Simulation summary

LDA run on 5-layer-thick WS2 film stacked AbA-BaB-AcA-CbC-BcB, stacking listed bottom to top, anions in uppercase (remark: not checked against measurements) finished: interlayer spacing between layers 1 and 2 from the bottom (nearest atomic planes) = 2.948 Å, interlayer spacing between layers 2 and 3 from the bottom (nearest atomic planes) = 2.941 Å, interlayer spacing between layers 3 and 4 from the bottom (nearest atomic planes) = 2.940 Å, interlayer spacing between layers 4 and 5 from the bottom (nearest atomic planes) = 2.947 Å
r²SCAN+rVV10 run on 5-layer stack of WSe2 in AbA BcB CbC AcA CbC stacking, stacking listed bottom to top, anions in uppercase finished: interlayer spacing between layers 1 and 2 from the bottom (nearest atomic planes) = 3.279 Å, interlayer spacing between layers 2 and 3 from the bottom (nearest atomic planes) = 3.258 Å, interlayer spacing between layers 3 and 4 from the bottom (nearest atomic planes) = 3.273 Å, interlayer spacing between layers 4 and 5 from the bottom (nearest atomic planes) = 3.281 Å
optB86b-vdW run on 5-layer stack of BN in Ab Bc Ab Bc Ab stacking, stacking listed bottom to top, anions in uppercase (remark: not checked against measurements) finished: interlayer spacing between layers 1 and 2 from the bottom (nearest atomic planes) = 3.258 Å, interlayer spacing between layers 2 and 3 from the bottom (nearest atomic planes) = 3.247 Å, interlayer spacing between layers 3 and 4 from the bottom (nearest atomic planes) = 3.247 Å, interlayer spacing between layers 4 and 5 from the bottom (nearest atomic planes) = 3.258 Å
r²SCAN+rVV10 run on AbA-BcB-CbC-BaB-stacked 4-layer MoS2, stacking listed bottom to top, anions in uppercase finished: interlayer spacing between layers 1 and 2 from the bottom (nearest atomic planes) = 3.099 Å, interlayer spacing between layers 2 and 3 from the bottom (nearest atomic planes) = 3.112 Å, interlayer spacing between layers 3 and 4 from the bottom (nearest atomic planes) = 3.099 Å